Simulation summary

Cs2ZnSe2 in C2/m was studied in r2SCAN+rVV10, where its volumetric mass density equals 3.75 g/cc and its cohesion energy equals 2.84 eV/atom. Within r2SCAN, AlB2-type ScZn2 is found to have a volumetric mass density of 5.68 g/cc, a signed distance to the hull of all other phases (positive above) of -32 meV per atom, a cohesion energy of 2.72 eV/atom and a total density of states (TDOS) at EF of 0.55 per eV per atom. Ti2MoHg in No. 123 was studied in r2SCAN+rVV10, where its volumetric mass density equals 9.65 g/cc, its cohesion energy equals 4.35 eV/atom and its total density of states (TDOS) at EF equals 0.747 per eV per atom. BiSc3O6 in No. 206 was studied in r2SCAN, where its volumetric mass density equals 5.57 g/cc, its signed distance to the hull of all other phases (positive above) equals 91 meV per atom and its cohesion energy equals 6.26 eV/atom. TiSn4O6 in No. 114 was studied in r2SCAN, where its volumetric mass density equals 4.74 g/cc, its signed distance to the hull of all other phases (positive above) equals 42 meV per atom and its cohesion energy equals 5.05 eV/atom. Within r2SCAN+rVV10, Ba2HfS4 in I4/mmm is found to have a volumetric mass density of 5.06 g/cc, a signed distance to the hull of all other phases (positive above) of 1 meV per atom and a cohesion energy of 5.61 eV/atom. Within r2SCAN, CaMg2Te3 in P63/mmc is found to have a volumetric mass density of 4.62 g/cc, a signed distance to the hull of all other phases (positive above) of 60 meV per atom and a cohesion energy of 3.34 eV/atom. Within r2SCAN, LiAgIn2S4 in No. 82 is found to have a volumetric mass density of 4.13 g/cc and a cohesion energy of 3.49 eV/atom. KAg3GaTa3O12 in No. 148 was studied in r2SCAN, where its volumetric mass density equals 8.29 g/cc, its signed distance to the hull of all other phases (positive above) equals 75 meV per atom, its cohesion energy equals 5.58 eV/atom and its total density of states (TDOS) at EF equals 0.26 per eV per atom. Ti15O14N7 in No. 146 was studied in r2SCAN, where its volumetric mass density equals 4.23 g/cc, its cohesion energy equals 6.63 eV/atom and its total density of states (TDOS) at EF equals 0.291 per eV per atom. Within r2SCAN+rVV10, GaAlS3 in No. 160 is found to have a volumetric mass density of 3.27 g/cc, a signed distance to the hull of all other phases (positive above) of 8 meV per atom and a cohesion energy of 4.23 eV/atom. Cd4ZnBe3S8 in No. 5 was studied in r2SCAN+rVV10, where its volumetric mass density equals 4.23 g/cc, its signed distance to the hull of all other phases (positive above) equals 30 meV per atom and its cohesion energy equals 3.65 eV/atom.